{"compound": "bixbyite Sc₂O₃", "system": "substitutional arsenic impurity at the scandium site, Wyckoff 8a site, 6-fold coordinated by O, mean neighbour distance 2.12 Å", "method": "r²SCAN", "distance from the As atom to its nearest neighbour, O (charge +2) [Å]": 1.87, "displacement of the As atom from the lattice site (charge +2) [Å]": 0.01, "distance from the As atom to its nearest neighbour, O (charge 0) [Å]": 1.98, "displacement of the As atom from the lattice site (charge 0) [Å]": 0.14}
{"compound": "the reactant complex of the gas-phase reaction Al(CH3CH(CH3)O)(CH3)2 + Si(OH)(NH2)3 → Al(OSi(NH2)3)(CH3)2 + CH3CH(CH3)OH", "system": "singlet; second reactant: a molecular model of a silanol on nitride; surface modeled: silicon nitride", "method": "ωB97X-D3(BJ)", "H-O distance (bond that the reaction forms) [Å]": 1.68, "H-O Mayer bond order (bond that the reaction forms)": 0.10}
{"compound": "the reaction SiH2I* → SiH2* + I* on Si-terminated PtSi(011) (axes b < a < c)", "method": "r²SCAN+rVV10//rev-vdW-DF2", "remark": "not checked against measurements", "reaction energy (each species adsorbed separately) [eV]": -0.45}
{"compound": "a free-standing (110) film of 2 cation layers cut from tetragonal (P42/nmc) HfO2", "system": "indexed on a 3.6 × 3.6 × 5.2 Å cell, bare, held to its symmetry", "method": "r²SCAN+rVV10", "remark": "the same calculation in HSE06 missed its lab check; keeps its phase only while its symmetry is held; the k-mesh can miss a band edge", "ionisation energy (from the bulk band edge, mean of both faces) [eV]": 7.67}
{"compound": "an O vacancy near the interface of amorphous ZrO2 on amorphous Al2O3", "system": "0.9 Å into the amorphous Al2O3 from interface 1, at a site bonded to 2 Al + 1 Zr", "method": "r²SCAN", "remark": "one site in one model; a metastable level in HSE06; includes a wider rearrangement of the stack; not converged with the cell's size; the same calculation in HSE06 missed its lab check", "transition level above valence band of amorphous ZrO2 (+1/0) [eV]": 3.02}
{"compound": "amorphous In-Ga-Zn oxide (In:Ga:Zn = 1:3:6)", "system": "Ga atom (bonded to 4 O; 3.14 Å from the defect) at interstitial H (charge +1; as a hydroxyl; nearest metals Ga at 2.4 Å, Zn at 2.4 Å, Ga at 2.6 Å, In at 2.9 Å and Ga at 3.1 Å)", "method": "LAK on r²SCAN geometries", "remark": "such values missed their lab check; a learned potential made the glass; the sign means little, as η is near 1", "quadrupole coupling C_Q of ⁷¹Ga [MHz]": 25.9}
{"compound": "the reaction CHNCH* → CHNC* + H* on Ir(111)", "method": "optB88-vdW//rev-vdW-DF2", "remark": "not checked against measurements", "reaction energy (each species adsorbed separately) [eV]": 0.14}
{"compound": "α-cristobalite SiO₂(101) surface with 4.9 NH₂/nm²", "system": "band of the Hf-N stretch of N bonded to two C and Hf (mixed with the rock of CH3 bonded to C; rock of CH3 bonded to N; 2 modes per cell) at the reacting site after the step N-H* + Hf(NEtMe)4 → N-Hf(NEtMe)3* + HNEtMe, 1.6 nm² supercell", "method": "r²SCAN+rVV10", "remark": "one of several forms of this termination; the product may have lower forms", "mean length of the stretching bonds [Å]": 2.063, "Cartesian force constant between the bond's two atoms (along the bond) [eV/Å²]": 15.1, "share of the named motion in the band [%]": 24}
{"compound": "Si-I", "system": "substitutional iridium, neutral charge state with 1 unpaired electron", "method": "HSE06 (partly with r²SCAN force constants) + T-matrix and Boltzmann transport", "remark": "the same calculation in r2SCAN missed its lab check; leaves out scattering by the defect's spin or reorientation; rough, as it's largely extrapolated to long waves; rough, as its electronic state depends on the k-points", "lattice thermal conductivity at 300 K (1e21 defects/cm³) [W/(m K)]": 11.5}
{"compound": "InClI⁻ + Cl dissociation channel of isolated InCl₂I⁻", "method": "ωB97M-V//ωB97X-D3(BJ)", "remark": "not checked against measurements", "dissociation energy at 0 K [eV]": 2.79}
{"compound": "a free-standing (010) film of 10 cation layers cut from β (C2/m) Ga2O3", "system": "indexed on a 12.2 × 3.0 × 5.8 Å cell, with 7 H2O taken up on each face per 69 Å² cell", "method": "LDA on r²SCAN+rVV10 geometries", "remark": "not checked against measurements", "energy relative to the bulk β (C2/m) phase and free H2O at 0 K [meV per cation]": -215.7}
{"compound": "wz-Al₀.₇₅Sc₀.₂₅N with a cation-site Ga concentration of 50%", "system": "zero pressure, one Ga₂₄Sc₁₂Al₁₂N₄₈ SQS", "method": "r²SCAN+rVV10", "volume per cation site [Å³]": 23.48, "c/a ratio": 1.582, "mean internal parameter u": 0.3850}
{"compound": "Si₃N₄", "space_group": "P6₃/m", "system": "isostructural with β-Si₃N₄, [2-1-13] tensile strain under uniaxial stress conditions", "method": "r²SCAN", "remark": "on a coarse k-mesh that may miss the band edges", "band gap (at r2SCAN's highest stress) [eV]": 3.16}
{"compound": "substitutional Zn on Ni sites at the Σ3 (112)[1-10] STGB in CsCl-structured NiAl", "system": "solute coverage 1.24 atoms/nm²", "method": "r²SCAN", "remark": "not checked against measurements", "segregation energy from the same sort of site in bulk NiAl (negative if bound) (most stable site) [eV]": -0.34}
{"compound": "gas-phase ion-pair formation e⁻ + MoCp(CO) → MoCp⁻ + CO⁺ + e⁻", "method": "r²SCAN-D4//ωB97X-D3(BJ)", "remark": "not checked against measurements; a ground state's spin is unsure", "thermochemical threshold energy at 0 K [eV]": 15.16}
{"compound": "AlN (wurtzite), Zn content 6.25% and Mo content 2.08% of cation sites", "system": "0 GPa, Al₄₄Zn₃MoN₄₈ quasirandom supercell, single configuration, one polar domain", "method": "r²SCAN+rVV10", "remark": "this method missed its lab check", "piezoelectric constant d33 [pm/V]": 5.8, "piezoelectric constant d31 [pm/V]": -2.3, "piezoelectric constant d15 [pm/V]": -2.6, "piezoelectric constant d33,f of a clamped film (along c) [pm/V]": 4.41}
{"compound": "gas-phase ion-pair dissociation e⁻ + CCl₃I → CCl₂I⁺ + Cl⁻ + e⁻", "method": "PBE0-D3(BJ)//ωB97X-D3(BJ)", "remark": "not checked against measurements", "thermochemical threshold energy at 0 K [eV]": 7.07}
{"compound": "Al(CH₃)₂ClI* + TiI₃* ⟶ Ti(CH₃)I₃* + Al(CH₃)ClI* step at the Al-terminated γ-TiAl (110) slab", "method": "optB88-vdW//rev-vdW-DF2", "remark": "the same calculation in rev-vdW-DF2 missed its lab check; the saddle is only one stage's, and another may be higher; the barrier may be too low, as DFT didn't follow the whole path; DFT didn't follow the whole path", "activation barrier from the separately adsorbed reactants [eV]": 0.84}
{"compound": "polar orthorhombic (Pca21) HfO2 with Al on 12.5% of the cation sites, Si on 6.25% of the cation sites and compensating vacancies on 3.12% of the O sites", "system": "stress-free, one quasi-random Hf26Al4Si2O62 cell", "method": "PBEsol", "remark": "not checked against measurements", "mean optical permittivity": 4.77}
{"compound": "(0001) face of bare cobalt", "system": "ordered monolayer of the amine C18H39N (R-NH2 → RNH2*, R = octadecyl), Γ = 4.76 molecules nm⁻², 1/cell", "method": "optB88-vdW on rev-vdW-DF2 geometries", "remark": "not checked against measurements; uncertain by about 0.2 μB", "change in the ferromagnetic slab's spin moment on coating [μB per molecule]": -0.3}
{"compound": "InGaZnO₄", "space_group": "P2/m", "system": "pair made of a substitutional tungsten impurity at the indium site and an indium vacancy defect, Ga and Zn in ordered rows, defect charge 0, first In site: In–O 2.15–2.21 Å (×6), second In site: In–O 2.17–2.23 Å (×6)", "method": "r²SCAN", "remark": "such values missed their lab check", "initial-state O 1s binding-energy shift from the perfect crystal (mean over 2 atoms 1.5 Å from the defect's centre) [eV]": 1.06, "initial-state O 1s binding-energy shift from the perfect crystal (mean over 2 atoms 2.6 Å from the defect's centre) [eV]": 0.97, "initial-state O 1s binding-energy shift from the perfect crystal (one atom 2.8 Å from the defect's centre) [eV]": -0.65, "initial-state O 1s binding-energy shift from the perfect crystal (one atom 2.9 Å from the defect's centre) [eV]": -0.67, "initial-state O 1s binding-energy shift from the perfect crystal (one atom 3.5 Å from the defect's centre, the lower in value of 2 sorts there) [eV]": 0.37, "initial-state O 1s binding-energy shift from the perfect crystal (one atom 3.5 Å from the defect's centre, the higher in value of 2 sorts there) [eV]": 0.59}
{"compound": "gaseous NbCl4(SMe)⁺", "system": "doublet, cation of: tetrachloro(methanethiolato)niobium", "method": "ωB97X-D3(BJ)", "largest Cl-Nb-S angle [degrees]": 178}
{"compound": "polar Pca2₁ HfO₂ with cation-site fractions of 12.5% La and 6.25% Mo", "system": "zero pressure, one Hf₂₆La₄Mo₂O₆₄ SQS", "method": "HSE06 on r²SCAN+rVV10 geometries", "remark": "not checked against measurements", "computed band gap (counting any defect levels) [eV]": 3.06}
{"compound": "gas-phase dissociative ionization e⁻ + InH(OEt) → InH⁺ + OEt + 2 e⁻", "method": "ωB97M-V//ωB97X-D3(BJ)", "remark": "not checked against measurements; a structure keeps a stray imaginary mode", "thermochemical threshold energy at 0 K [eV]": 9.78}
{"compound": "bond scission of adsorbed BNB that gives BN* and B* on ruthenium (0001)", "method": "rev-vdW-DF2", "N-B distance in the transition state (breaking bond) [Å]": 2.85, "magnitude of the transition state's imaginary frequency (rigid slab) [cm-1]": 132, "net Bader charge on the adsorbate in the transition state [e]": -0.40, "zero-point correction to the forward barrier [eV]": -0.04}
{"compound": "tBuNH2 adsorbed on bare RuAl(110)", "system": "molecularly adsorbed at 1.00 per nm²", "method": "r²SCAN+rVV10", "remark": "this method missed its lab check", "adsorption energy (negative if bound) [eV]": -1.48}
{"compound": "ethanethiol on the clean Ta(110) surface", "system": "molecularly adsorbed at 0.81 per nm²", "method": "r²SCAN+rVV10", "remark": "at best metastable, as a reacted form is lower in r2SCAN+rVV10", "shortest bond from adsorbate S to surface Ta [Å]": 2.50, "largest change in S-C bond length on adsorption [Å]": 0.024, "largest change in S-H bond length on adsorption [Å]": 0.021}
{"compound": "C substituting for one Rh atom in the outermost plane of stepped Rh(211)", "system": "C moves off-site on relaxation", "method": "rev-vdW-DF2", "remark": "this method missed its lab check on pure metals", "substitution energy (C taken from gaseous CH4 minus 2 H2, Rh returned to solid Rh) [eV]": 1.38, "segregation energy (from the like site 4.5 Å deep, negative if this site is favored) [eV]": -2.13}
{"compound": "the reaction CH2CHCHCHCHCHCC* → CHCHCHCHCHCHCC* + H* on Cu(111)", "method": "RPBE//rev-vdW-DF2", "activation barrier from the adsorbed reactant [eV]": 1.81}
{"compound": "3R-Ta₂CS₂", "system": "r2SCAN-optimized geometry", "method": "LAK", "remark": "without dispersion, so weakly bound layers or chains may lie too far apart", "mean Fermi velocity [×10⁵ m/s]": 6.87}
{"compound": "AlCl* on Al/Co-terminated CoAl(110)", "method": "detailed balance with unit sticking on optB88-vdW//rev-vdW-DF2", "remark": "the same calculation in rev-vdW-DF2 missed its lab check on binding energies", "log10 of the desorption rate constant in s⁻¹ (200 °C)": -14.5, "log10 of the desorption rate constant in s⁻¹ (300 °C)": -9.2, "log10 of the desorption rate constant in s⁻¹ (400 °C)": -5.6}
{"compound": "cleavage of the Si–H bond in the SiH₂(GeH₃)–H cluster model of SiGe by OH⁻ in aqueous solution", "system": "microsolvated by 3 extra waters, 1 mol/L etchant, associative route", "method": "LC-ωPBE-D3(BJ)/SMD//B3LYP-D4", "remark": "this method missed its lab check; in ωB97M-V/SMD it lies below a neighboring minimum, so is no barrier from that side", "Gibbs energy of the third transition state relative to the separated reactants (H transfer, 25 °C) [kJ/mol]": 59.6}